Task: estimate the r2SCAN meta-GGA result for PtSbP [P2_1/c].
Answer: interband imaginary permittivity ε″ at 3 eV 24 and interband imaginary permittivity ε″ at 5 eV 10

Task: estimate the r²SCAN+U result for NiB4O7 [Cmcm].
Answer: single-crystal elastic constant C11 486 GPa, single-crystal elastic constant C12 158 GPa, single-crystal elastic constant C13 150 GPa, single-crystal elastic constant C22 348 GPa, single-crystal elastic constant C23 111 GPa and single-crystal elastic constant C33 488 GPa

Q: What does r2SCAN meta-GGA give for Zr2Ni9Al [P4/mmm]?
A: The bulk modulus K is 192 GPa.

Task: estimate the r2SCAN meta-GGA result for ZrNbMn2 [P4/mmm].
Answer: mean Bader charge on zirconium atoms 0.94 e, mean Bader charge on niobium atoms 0.36 e and mean Bader charge on manganese atoms -0.65 e

Task: estimate the r2SCAN meta-GGA result for La3Au2N [Cmcm].
Answer: single-crystal elastic constant C44 4.1 GPa, single-crystal elastic constant C55 19.0 GPa and single-crystal elastic constant C66 23.0 GPa

Q: What does r²SCAN+rVV10 give for RbTl2CaCl5 [Immm]?
A: The atomic volume is 32.4 Å³ per atom.

Task: estimate the r²SCAN shifted to the HSE06 gap result for La6N3S4Cl [Pnma].
Answer: long-wavelength limit of the optical refractive index n∞ 2.44, high-frequency dielectric constant 5.96, n(589 nm) 2.63, double refraction at long wavelengths 0.061, birefringence at 589 nm 0.054 and photon energy hν at the 1 per micron onset of direct absorption 2.41 eV

Task: estimate the r²SCAN+rVV10 result for Tl2CaNpS4 [P2/m].
Answer: occupation n_6s per Tl atom 1.9, VBM-referenced center of mass of the occupied Tl 6s partial DOS -4.40 eV, occupation n_6p per Tl atom 0.9, occupation n_6d per Np atom 2.3, occupation n_5f per Np atom 3.9 and VBM-referenced center of mass of the occupied Np 5f partial DOS -1.05 eV